DFT results

With r2SCAN, we obtain for MgHgSe2 (space group P-4m2) (remark: doubtful: two programs disagree under PBEsol) a mean phonon thermal conductivity κph at a temperature of 300 K of 1.726 W/m·K, a κph(300 K) perpendicular to the c axis of 1.978 W/m·K, a c-axis phonon thermal conductivity κph at T = 300 K of 1.222 W/m·K and a lattice thermal conductivity (κxx + κyy + κzz)/3 at 300 K with one isotope per element of 1.749 W/m·K.
With LDA, we obtain for SnZnCa (space group P4/nmm) a theoretical bandgap of 0.00 eV.
Calculations on open-framework Si (Si24) (space group Cmcm) (-1% biaxial strain in the (010) plane) with HSE06 (remark: without LO-TO splitting) yield a highest optical phonon frequency at Γ of 555 cm⁻¹. Experiment gives unstrained Si (Fd-3m) a highest zone-centre phonon of 523 cm⁻¹ (298 K, Raman scattering).
Calculations on Hg3CdMgS5 (space group R3m) ((10-10) in-plane biaxial strain of -4.5%) with PBEsol yield a theoretical bandgap of 0.00 eV.
Calculations on ferroelectric lithium metaniobate (space group R3c) (uniaxial strain ε = +2.4% along [0001]) with r2SCAN yield a mean lateral strain ε_lat of -0.577 %.
With r2SCAN, we obtain for Au3Ta (space group Pmmm) an average volume per atom of 17.5 Å³/atom.
Calculations on RhCoNb10 (space group C2/m) with vdW-DF3-opt2 yield a theoretical bandgap of 0.00 eV.
Calculations on Bi3AsS6 (space group R3m) with rVV10 yield a CBM effective mass of 0.31 m0.
With PBEsol, we obtain for HfSi2C3 (space group Pmm2) (remark: without LO-TO splitting) a highest optical phonon frequency at Γ of 812 cm⁻¹.
With WC, we obtain for L10 PtZn (with the lattice vectors of MnPt) an electronic density of states near the Fermi level (within about 0.4 eV) of 0.252 states/eV per atom.
With PBEsol, we obtain for BiAlMg2O6 (space group R3) an elastic constant C33 of 231.8 GPa, an elastic constant C44 of 74.28 GPa, a Poisson's ratio from the Hill-averaged bulk and shear moduli of 0.262, a polycrystalline longitudinal sound velocity of 6.643 km s⁻¹, a transverse wave speed cT in a polycrystalline solid of 3.770 km s⁻¹ and a Debye temperature derived from elastic moduli of 565.2 K.
Calculations on AlInPSb (space group R3m) (uniaxial strain ε = +2.4% along [1-100]) with MACE-MPA-0 (machine-learned potential) yield an average volume per atom of 28.0 Å³/atom.
Calculations on Al2ScRb3Sb3H3 (space group R3) with GAM yield a formation energy from the elements of -0.07 eV per atom.
Calculations on Ti4SeS (space group P-6m2) (on the lattice of Hf4SeS) with HSE03 (remark: doubtful: the average over energy may be far from the value at the Fermi level itself, and can even change the other way) yield an electronic density of states near the Fermi level (within about 0.2 eV) of 0.709 states/eV per atom.
Calculations on MgIn2Se4 (space group I-42m) (+1.6% biaxial strain in the (110) plane) with HISS yield a lowest optical phonon frequency at Γ (imaginary shown as negative) of 68.52 cm⁻¹.
With HSEsol, we obtain for VHfI6 (space group C2/m) a net magnetic moment μ of 0.00 μ_B/atom.